Computed values

BaCaF6Zn [Imma] was studied in r²SCAN, where its modulus of rigidity (G) equals 27.5 GPa, its modulus of elasticity equals 73.4 GPa, its lateral contraction ratio ν equals 0.34, its mass density equals 4.49 g/cm^3, its bulk modulus B equals 73.0 GPa and its universal elastic anisotropy index equals 2.1.
Within r²SCAN+U, Sr4LaFe4CrO15 [Cm] is found to have a modulus of rigidity (G) of 90.1 GPa, a modulus of elasticity of 227 GPa, a lateral contraction ratio ν of 0.26, a mass density of 5.72 g/cm^3, a bulk modulus B of 155 GPa and a universal elastic anisotropy index of 0.15.
Al2TaTi [P4/mmm] was studied in r²SCAN, where its modulus of rigidity (G) equals 80.8 GPa, its modulus of elasticity equals 204 GPa, its lateral contraction ratio ν equals 0.27, its mass density equals 7.25 g/cm^3, its bulk modulus B equals 145 GPa and its universal elastic anisotropy index equals 2.1.
Within r²SCAN+rVV10, ordered GeSe0.875S0.125 [P-1] is found to have a modulus of rigidity (G) of 20.4 GPa, a modulus of elasticity of 49.7 GPa, a lateral contraction ratio ν of 0.22, a mass density of 5.18 g/cm^3, a bulk modulus B of 25.7 GPa and a universal elastic anisotropy index of 1.6.